DFT results

Formula & System & Method & Remark & ZPE(adsorbed state before reaction) − ZPE(separated reactants) [eV] \\
\hline
alpha-cristobalite SiO$_2$ (101) surface, single silanol coverage 4.9 /nm² & reaction O-InMe(dmp)* + O3 → O-In(dmp)(OOOMe)* (oxidant's insertion; following O-H* + InMe2(dmp) → O-InMe(dmp)* + CH4; the grafted In is bonded to one O of the surface; dmp = 3-dimethylaminopropyl), 1.63 nm² cell & r²SCAN+rVV10 & an electron probably moves on adsorption; the surface has already gained unpaired spins & 0.02 \\